Calculated properties

LDA force theorem, Monte Carlo predicts that KPdCrF6 (R-3m) (transition: Néel) has a Néel temperature T_N from force-theorem exchange parameters of 293 K.